Task: estimate the r2SCAN+rVV10 result for the rhombohedral CaMgTe₂ (101̄4) surface in R3̄m.
Answer: IP 5.0 eV

Task: estimate the r2SCAN+rVV10 result for C8HS in P1 (no spin).
Answer: calculated smallest valence-to-conduction band separation at the same k-point 0.22 eV

Q: What does r2SCAN+rVV10 give for CuSn3As5 in P21/m?
A: The net spin moment is 0.0 μB/atom.

Task: estimate the r2SCAN+U result for rhombohedral CoAl₂TiO₆ in R3.
Answer: net spin moment 0.0 μB/atom

Task: estimate the DFT-r2SCAN result for orthorhombic Nb₃N in Cmcm.
Answer: calculated density 8.11 g/cm3, energy relative to competing phases 365 meV per atom, cohesion energy 6.45 eV/atom and DOS at the Fermi level 0.47 per eV per atom

Q: What does r2SCAN+rVV10 give for monoclinic Co₂Zn₃Sb₄ in C2/c?
A: The net spin moment is 0.0 μB/atom.

Task: estimate the DFT-r2SCAN result for Zr2Mo2Si in C2/m.
Answer: calculated density 7.56 g/cm3, energy relative to competing phases 159 meV per atom, cohesion energy 5.83 eV/atom and DOS at the Fermi level 0.71 per eV per atom

Task: estimate the PBEsol+DMFT at 600 K with a fixed double counting result for orthorhombic Tm₂FeC₄ in Ibam (remark: 4f levels left out; 4f moments left out).
Answer: magnetic-ion PDOS normalized to the total DOS at the poorer DMFT gap edge (0 when the gap is absent or determined by a wide band) 0.00 % and average long-lived magnetic moment of the Fe atoms from DMFT 0.10 μB

Task: estimate the DFT-r2SCAN result for hexagonal AlSi₂C₂N in P6₃mc.
Answer: V/N 10 Å3/atom

Q: What does DFT-r2SCAN give for Sc2Ta2N in P4/nmm?
A: The formation energy is -0.8 eV/atom.

Q: What does DFT-r2SCAN give for triclinic Mg₂Al₄ZrSiN₈ in P1?
A: The V/N is 11 Å3/atom.

Task: estimate the DFT-r2SCAN result for monoclinic CaPtP₂F₂ in P2₁/c (ISPIN = 1).
Answer: formation energy -2.3 eV/atom

Task: estimate the DFT-r2SCAN result for orthorhombic FeGeAs in Pmn2₁.
Answer: calculated density 7.03 g/cm3, energy relative to competing phases 136 meV per atom, cohesion energy 3.75 eV/atom and DOS at the Fermi level 0.15 per eV per atom

Q: What does DFT-r2SCAN give for Li2Ru2Ge2B in Cmcm?
A: The net spin moment is 0.0 μB/atom.

Task: estimate the r2SCAN+rVV10 result for monoclinic MoSbO₅ in C2/c.
Answer: net spin moment 0.0 μB/atom

Task: estimate the r2SCAN+rVV10 result for monoclinic Ru₂WO₇ in P2₁/c.
Answer: calculated density 7.49 g/cm3, energy relative to competing phases 56 meV per atom, cohesion energy 5.79 eV/atom and DOS at the Fermi level 0.08 per eV per atom